DFT results

Crystal & Symmetry & Method & DOS near E_F (about ±0.4 eV) [states/eV per atom] \\
\hline
Zr6PtSb2 & P-62m & DFT (LDA) & 0.774 \\